Simulation summary

LAK on r2SCAN geometries gives a Ga atom (bonded to 4 O; 3.89 Å from the defect) at an O vacancy with one H 4.1 Å away (charge -1; as H on metal; the missing O was bonded to 2 Ga and 1 Zn; the metals nearest to the vacant site are In at 2.0 Å, In at 2.1 Å, In at 2.4 Å, Ga at 2.8 Å and Ga at 3.5 Å) in amorphous InGaZnO4 (remark: such values missed their lab check; a learned potential made the glass; it may ionize in a larger cell; metals trap two of the electrons, and in HSE06 such forms are almost never as stable as charge +1) a ⁷¹Ga quadrupole coupling constant (C_Q) of -26.0 MHz.
HSE06-D3(BJ) predicts that the band of the Si-O stretch of O bonded to Hf and Si (mixed with the Hf-O stretch of O bonded to Hf and Si; one mode per cell) at the reacting site before the step O-HfBr3* + H2S → O-HfBr2(SH)* + HBr (earlier: HfBr4 binds at O-H and loses Br as HBr) on SiO₂(101) (α-cristobalite, 4.9 single silanols/nm²) (1.6 nm² cell) (remark: not checked against measurements) has an infrared intensity per cell for polarization perpendicular to the surface of 380 km/mol.
RPBE//rev-vdW-DF2 predicts that (CH3)2NNH2 adsorbed on Mo(110) precovered with 5.3 I per nm² (1.12 nm² cell) (remark: the same calculation in rev-vdW-DF2 missed its lab check on clean surfaces) has a binding energy to the surface (negative if bound) of 0.24 eV and a shift in adsorption energy vs. the clean surface (positive if weaker) of 0.85 eV.
HSE06 ΔSCF on r2SCAN geometries predicts that an O atom (neighbours Ga at 1.83 Å (which has 4 O), Zn at 1.89 Å (4 O), Zn at 1.90 Å (4 O)) in amorphous ternary oxide containing gallium and zinc in a mole ratio of 1 to 1 (defect-free, quenched sample 3) (remark: not checked against measurements; a learned potential made the glass) has an O 1s core-level binding energy shift relative to the O average in the defect-free film of -0.24 eV.
r2SCAN+rVV10 gives an unsupported 6-cation-layer ZrO₂ (001) slab cleaved from the monoclinic P21/c phase (2×1 cell, bare, doped with 2 Dy for Zr and 1 O vacancy per 54 Å² cell, dopants in the second cation layer) (remark: not checked against measurements; includes a lasting rearrangement of the host) a mean Dy ECoN of 6.0, an average Dy bond length of 2.287 angstrom, a mean net atomic charge of Dy from Bader analysis of 2.13 e, a closest Dy···Dy contact distance of 4.85 angstrom, a shortest Dy–V_O distance of 2.10 angstrom and an average change in bond vectors far from the dopants of 0.02 angstrom.
r2SCAN on HSE06 geometries predicts that a Nb–N defect pair (Nb_Hf–N_O) in monoclinic hafnia (space group #14) (charge +1, spin 1/2, on the O site with 3 Hf at a mean 2.08 Å, about C1 symmetry, nucleus: N with 1 Nb at 2.01 Å and 2 Hf at 2.17 to 2.23 Å, part of the defect and with the most spin) (remark: this charge is never the stable one) has a ¹⁴N nuclear quadrupole coupling constant of 5.96 MHz and a net unpaired spin inside the atomic Voronoi polyhedron of 0.808 electrons.
PBEsol on rescaled r2SCAN geometries gives Ar trapped at a vacancy of Ta in TaN (space group P-62m) (the lowest of the inequivalent Ta sites, Ar next to 3 N and 1 Ta, including the vacancy's formation, Ar taken from Ar gas, removed Ta referred to the pure element) (remark: not checked against measurements) a heat of solution without zero-point correction of 8.69 eV and a solution energy E_sol with r²SCAN ZPE of 8.74 eV.
r2SCAN on PBEsol geometries gives random substitution of copper by ruthenium in CuAl₂ (copper dialuminide) (space group #140) (6.2 per 100 lattice sites, or 19% of the Cu sites) a density of states at the Fermi level of 0.36 states/(eV atom).
HSE06 on r2SCAN geometries gives an O atom (neighbours Ga at 1.82 Å (which has 4 O), Ga at 1.84 Å (4 O), Zn at 1.96 Å (3 O); 2.49 Å from the defect) at an O vacancy with one H 2.9 Å away (charge 0; as H on metal; the missing O was bonded to 1 Ga and 3 Zn; the metals nearest to the vacant site are Zn at 1.7 Å, Zn at 1.9 Å, Ga at 3.4 Å, Zn at 3.4 Å and Ga at 3.6 Å) in amorphous ternary oxide containing gallium and zinc in a mole ratio of 1 to 2 (remark: not checked against measurements; a learned potential made the glass; this form is never the stable one in HSE06) a contact hyperfine parameter for O-17 of -49.2 MHz, a ¹⁷O hyperfine principal value (smallest in magnitude) of -44.3 MHz, a principal ¹⁷O HFCC (middle in magnitude) of -44.5 MHz and a largest-magnitude ¹⁷O A-tensor principal component of -59.0 MHz.
r2SCAN on r2SCAN+rVV10 geometries predicts that a C atom (in a molecule with no bond to the surface; bonded to 3 H and O; one of 3 alike) of intact adsorbed SiPh(OMe)3 on hydroxylated α-Al₂O₃(0001) slab carrying 15.3 bridging OH groups per square nanometer of surface (coverage 0.73 per nm²) has a net Bader charge of the carbon atom in the ground state of 0.45 e, a q_Bader(C) with the core hole (hole charge included) of -0.59 e, an extra electrons in the adsorbate's Bader volumes with the core hole relative to the ground state (overestimate of charge transfer) of 0.06 and a highest minus lowest initial-state C 1s core-level shift (CLS) among like atoms of 0.23 eV.
DFT-LDA predicts that tetragonal P42/nmc HfO₂ with Ca and Ta substituting 6.25% and 12.5% of the cations, respectively (stress-free, one quasi-random Hf26Ta4Ca2O64 cell) (remark: the same calculation in r2SCAN+rVV10 missed its lab check; the tetragonal cell is distorted, and is tetragonal only on average) has an energy above the polar orthorhombic phase (Pca2_1) of 40.6 meV per formula unit.
ωB97M-V//ωB97X-D3(BJ) predicts that the gas-phase dissociation La(allyl)3⁺ → La(allyl)2 + allyl⁺ (remark: not checked against measurements) has an energy change on dissociation at 0 K of 4.28 eV.
one-shot HSE06 on r2SCAN+rVV10 orbitals and geometries predicts that a substrate-free HfO₂ film 6 cation layers thick, cut parallel to the (101) plane of the tetragonal P42/nmc crystal (indexed on a 3.6 × 3.6 × 5.2 Å cell, with 2 H2O taken up on each face, doped with 1 La for Hf and 1 interstitial H per 45 Å² cell, dopants in the middle layers) (remark: not checked against measurements; sensitive to the arrangement of H; the k-mesh can miss a band edge) has an ionisation energy at the face with the higher vacuum level before doping of 7.71 eV, a vacuum level minus VBM at the face whose vacuum level was lower before doping of 6.85 eV, an EA on the side with the higher vacuum level before dopant incorporation of 2.50 eV, a χ at the face whose vacuum level was lower before doping of 1.65 eV and a computed E_g (counting any surface states) of 5.21 eV.
r2SCAN meta-GGA gives a freestanding 0.84-nm-thick (101̄0)-oriented thin film of MoP (molybdenum phosphide) (space group #187) (6 atomic layers, unlike faces with the top one P-terminated, with 9.7 Cl atoms/nm² adsorbed in an ordered layer on the top face, 300 K, current along [0001], by projection on atomic spheres) (remark: the adsorbed atoms are so close that they probably repel and overlap) a layer-resolved ballistic conductance fraction (layer 3 from the top, P plane) of 2.0 %.
binary-encounter-Bethe (BEB) theory on Hartree-Fock orbitals with an ωB97M-V threshold gives gaseous Ti(OMe)4(OMe2) (name: (dimethyl ether)tetramethoxotitanium) (remark: not checked against measurements) a σ_max (total electron-impact ionization) of 27.4 Å² and an electron impact energy at maximum σ_ion of 86 eV.
PBEsol ΔSCF on r2SCAN+rVV10 geometries gives a surface Ti atom (bonded to 5 O, and to N of the adsorbate; 0.8 Å below the adsorbate-free surface's top heavy atom) beside intact adsorbed N2O on bare TiO₂ anatase (101) surface (coverage 0.86 per nm²) (remark: its calibration, in a metal, may not carry over; less sure for a transition metal in a compound) a Ti 2p3/2 binding energy (referenced to the vacuum level of the adsorbate-free surface, calibrated to one measured line) of 462.97 eV.
r2SCAN+rVV10 on r2SCAN geometries predicts that an extra Sn atom in amorphous SiO2 with one OH group to six Si (Fermi level at mid-gap) (remark: not checked against measurements; the glass is a bond-switching model; no lower charge was tried) has a ground-state charge state of 0.00 e.
rev-vdW-DF2 predicts that SiHF₂(ads) on Ti₅Si₃(0001) with Si/Ti termination (remark: the program warned about an electronic state) has a shortest Si–Ti bond length between adsorbate and surface of 2.50 angstrom, a shortest H–Ti bond length between adsorbate and surface of 1.99 angstrom, a shortest F–Ti bond length between adsorbate and surface of 2.25 angstrom, a longest intra-adsorbate F-Si bond length of 1.69 angstrom and an adsorbate Si–H bond length of 1.58 angstrom.
DD-PBE0 on HSE06 geometries predicts that Sn on La's site in hexagonal La2O3 (space group P-3m1) (charge -2, spin 1/2, about C1 symmetry) (remark: this charge is never the stable one) has a combined contribution of all lanthanum atoms to the net spin magnetisation of 0.18 electrons, a combined contribution of all oxygen atoms to the net spin magnetisation of 0.41 electrons and a combined contribution of all tin atoms to the net spin magnetisation of 0.41 electrons.
G0W0@ωB97X-D3(BJ)//ωB97X-D3(BJ) gives gaseous Sn(NEtMe)3 (name: tris(ethylmethylamido)tin) (remark: not checked against measurements) an IE of occupied level 7, numbered from the top with degenerate levels merged of 11.0 eV, an IE of occupied level 8, numbered from the top with degenerate levels merged of 12.2 eV, an IE of occupied level 9, numbered from the top with degenerate levels merged of 12.4 eV, an IE of occupied level 10, numbered from the top with degenerate levels merged of 12.5 eV, an IE of occupied level 11, numbered from the top with degenerate levels merged of 12.8 eV and an IE of occupied level 12, numbered from the top with degenerate levels merged of 13.0 eV.
PBEsol on HSE06 geometries predicts that a Rh interstitial defect (Rhᵢ) in 4H-silicon carbide (4H polytype, charge +2, spin 1/2, about Cs symmetry, nucleus: C with 4 Si at 1.88 to 1.99 Å and 1 Rh at 2.32 Å, 2.32 Å from the atom with the most spin) has an A_iso(¹³C) of 46.4 MHz, a b(¹³C) (where A∥ = a + 2b) of 10.3 MHz and a net unpaired spin inside the atomic Voronoi polyhedron of 0.110 electrons.
HSE06 ΔSCF on r2SCAN geometries predicts that an O atom (neighbours Zn at 1.97 Å (which has 4 O), In at 2.15 Å (4 O), In at 2.22 Å (6 O), In at 2.34 Å (6 O); 2.69 Å from the defect) at an O vacancy (charge +2; the missing O was bonded to 3 In; nearest metals In at 2.0 Å, In at 2.5 Å, In at 3.4 Å, In at 3.5 Å and In at 3.7 Å) in amorphous In-Zn oxide (In:Zn = 2:1) (remark: not checked against measurements; a learned potential made the glass; without the cell's charged background, about 0.2 eV higher per unit of positive charge) has an O 1s core-level binding energy shift relative to the O average in the defect-free film of 0.35 eV.
LAK on r2SCAN geometries predicts that a Ga atom (neighbours O at 1.89, 1.95, 1.99 and 2.00 Å; H at 1.61 Å; nearest metal Zn at 3.04 Å; 1.61 Å from the defect) at interstitial H (charge -1; as H on metal; nearest metals Ga at 1.6 Å, Ga at 2.7 Å, Zn at 2.7 Å, Zn at 3.0 Å and Zn at 3.3 Å) in non-crystalline In–Ga–Zn oxide with [In]:[Ga]:[Zn] = 1:2:1 (remark: such values missed their lab check; a learned potential made the glass; usually not the lowest form at this charge) has a ⁷¹Ga quadrupole coupling constant (C_Q) of -21.9 MHz and a quadrupolar asymmetry parameter η_Q of 0.32.
DFT-LDA predicts that ZrO₂ in the polar orthorhombic phase (space group Pca2_1, No. 29) with uncompensated V_O on 1.56% of O sites ((001) film at +2% biaxial strain, Zr32O63 cell, uniform polarization reversal with the polar and spacer layers swapping roles) (remark: the same calculation in r2SCAN+rVV10 missed its lab check; real films switch at far lower fields) has a forward-switching intrinsic E_c, from the steepest gradient of the energy–polarization path of 28.5 MV/cm and an E_c,int from the path's maximum slope, backward direction of 25.6 MV/cm.